{"formula": "(101)-oriented alpha-cristobalite SiO2 with 4.9 Q3 Si-OH surface sites per nm²", "case": "band of the antisymmetric Si-O stretch of O bonded to two Si (one mode per cell) at the reacting site after the step Si-O-H* + HfCl4 → Si-O-HfCl3* + HCl (earlier: SiCl4 binds at O-H and loses Cl as HCl, then H2O replaces the grafted group's Cl with OH, releasing HCl (three times)), simulation cell of 1.6 nm²", "xc": "rev-vdW-DF2", "remark": "the product may have lower forms", "mean length of the stretching bonds [Å]": 1.618}